Simulation summary

Ti18Al5Ge7N9 in #8 | r2SCAN meta-GGA | volume: 13.3 Å³/atom
BeTe in #136 | HSE06 with spin-orbit coupling | calculated band gap: 2.31 eV [observed: BeTe (F-43m): band gap = 2.8 eV (indirect)]